First-principles data

compound; space group; system; functional; remark; result
ordered Sc0.125Ga0.875N; #8; interstitial Sb; the study of a defect (r2SCAN, against HSE06's band edges); -; "defect's formation energy in mid-gap, under the growth that favours it 8.85 eV; interstitial's formation energy in mid-gap, from its element 8.66 eV"
CoGa3Mg2; #194; -; DFT (r2SCAN); -; "density 5.61 g/cm³; cohesive energy 2.94 eV/atom; states at Fermi level 0.415 per eV per atom"
half-Heusler NiSbTb; -; neutral Ni monovacancy; DFT (r2SCAN); 4f moments left out; change of the net moment by a vacancy 0.00 μB
(331)-oriented CoTcZr2 surface; #225; -; DFT (r2SCAN); -; surface energy 2.38 J/m²